MgSb2O6 (magnesium antimonate) (P4_2/mnm), (110) face by r²SCAN => surface energy 1.40 J/m²
berlinite (AlPO4) (P3121), (01-12) surface by r2SCAN+rVV10 => surface energy 1.08 J/m²
InTeS (P2_1/c), (010) face by r2SCAN+rVV10 => surface energy 0.43 J/m²
VNb (Pm-3m), (111) face by r²SCAN => surface energy 2.43 J/m²
zincblende gallium phosphide (F-43m), (110) face by r²SCAN => surface energy 0.91 J/m² [experiment: surface energy 1.9 J/m² (zinc-blende, (110) face)]
NbTi2Si (Cmcm), (041) face by r²SCAN => surface energy 2.41 J/m²
HgCu2SiSe2S2 (C2), (110) face by r²SCAN => surface energy 0.41 J/m²
Sn3RbAs3 (Pnma), (001) face by r2SCAN+rVV10 => surface energy 0.34 J/m²
Al2ZnV (P4/mmm), (111) face by r²SCAN => surface energy 1.23 J/m²
NdAsTe (Pnma), (102) face by r²SCAN (remark: may be polar) => surface energy 0.71 J/m²
PtSe (P4_2/m), (001) face by r2SCAN+rVV10 (remark: may be polar) => surface energy 1.32 J/m²
CoSc3 (Cmcm), (021) face, no spin by r²SCAN => surface energy 1.21 J/m²
Dy3Fe2B2N3 (I4/mmm), (001) surface, no spin by r²SCAN => surface energy 1.20 J/m²
Pt3Nb2 (Immm), (110) face by r²SCAN => surface energy 2.10 J/m²
Al2V3C (P4_132), (110) face by r²SCAN => surface energy 2.39 J/m²
ZrMoO5 (C2/c), (100) surface by r²SCAN => surface energy 0.49 J/m²
ZnEr2S4 (Pnma), (111) face by r2SCAN+rVV10 => surface energy 0.88 J/m²
NaGaSiO4 (Pna21), (111) surface by r²SCAN (remark: may be polar) => surface energy 1.45 J/m²
Pr3BiO4Br4 (Pmm2), (001) surface by r²SCAN => surface energy 0.08 J/m²
Co7Si16Sb (Fm-3m), (111) face, no spin by r²SCAN => surface energy 1.12 J/m²
AlRu4Ge3 (R3), (0001) face by r²SCAN => surface energy 2.11 J/m²
HfTiInN (P-3m1), (10-11) surface by r2SCAN+rVV10 => surface energy 1.87 J/m²
Ga2Mn6ScGe4 (P-6m2), (11-20) face by r²SCAN => surface energy 1.38 J/m²
Mn4BaO8 (I4/m), (121) face by r²SCAN => surface energy 0.66 J/m²